Calculated properties

Within r2SCAN+rVV10 shifted to the HSE06 gap, DyHIBr [R3m, no. 160] is found to have a long-wavelength index of refraction of 2.22, an optical permittivity ε_opt of 4.91, a refractive index at 589 nm of 2.30, a birefringence in the long-wavelength limit of 0.054, a birefringence at a wavelength of 589 nm of 0.070 and an Abbe number V_d of 20.
C6H16O4SSn [P-1] was studied in r2SCAN+rVV10 shifted to the HSE06 gap, where its long-wavelength index of refraction equals 1.60, its optical permittivity ε_opt equals 2.57, its refractive index at 589 nm equals 1.62, its birefringence in the long-wavelength limit equals 0.053, its birefringence at a wavelength of 589 nm equals 0.059 and its Abbe number V_d equals 55.